Computed values

amorphous Al2O3 with 7.2 OH per nm², reaction O-H* + Si2H6 → O-SiH3* + SiH4, 1.11 nm² cell by optB88-vdW//r2SCAN+rVV10 (remark: not checked against measurements; one patch of a glass that a learned potential made; other bonds change too; the slab has a lower form) → E(adsorbed products) − E(separated reactants) -1.72 eV, reaction energy from the separated reactants to the separated products -1.37 eV, desorption energy of the gaseous by-product 0.35 eV